Simulation summary

Task: estimate the PBE0-D3(BJ)//ωB97X-D3(BJ) result for the gas-phase dissociation HfCp(OH)3 → Hf(OH)3 + Cp (remark: not checked against measurements).
Answer: bond dissociation energy at 0 K 4.03 eV

Task: estimate the ωB97M-V//ωB97X-D3(BJ) result for the vapor-phase elimination of atomic O from FeOBr to give FeBr (remark: not checked against measurements; unsure, as CCSD(T) disagrees; a ground state's spin is unsure).
Answer: bond dissociation energy at 0 K 4.46 eV

Task: estimate the CCSD(T)//ωB97X-D3(BJ) result for the gas-phase dissociation dmap → (CH3)2NCH2C(O)CH3 + H (parent molecule: 1-dimethylamino-2-propoxyl radical) (remark: not checked against measurements).
Answer: bond dissociation energy at 0 K 0.55 eV

Q: What does CCSD(T)//ωB97X-D3(BJ) give for the gas-phase dissociation acnac → CH3C(O)CHC(CH3)N + CH3 (parent molecule: the neutral radical of the 4-methylamino-3-penten-2-onato ligand) (remark: not checked against measurements)?
A: The bond dissociation energy at 0 K is 3.04 eV.

Q: What does r2SCAN-D4//ωB97X-D3(BJ) give for the gas-phase dissociation InMe(OMe)2 → In(OMe)2 + CH3 (remark: not checked against measurements)?
A: The bond dissociation energy at 0 K is 2.25 eV.

Q: What does B2GP-PLYP-D3(BJ)//ωB97X-D3(BJ) give for the vapor-phase elimination of atomic H from SiH(NiPr2) to give Si(NiPr2) (remark: not checked against measurements)?
A: The bond dissociation energy at 0 K is 3.13 eV.

Task: estimate the PBE0-D3(BJ)//ωB97X-D3(BJ) result for the gas-phase dissociation SiH(NEt2)2 → SiH(NEt2) + NEt2 (remark: not checked against measurements).
Answer: bond dissociation energy at 0 K 2.22 eV

Task: estimate the PBE0-D3(BJ)//ωB97X-D3(BJ) result for the gas-phase dissociation tBu → CMe2 + CH3 (parent molecule: tert-butyl radical) (remark: not checked against measurements; a ground state's spin is unsure).
Answer: bond dissociation energy at 0 K 4.22 eV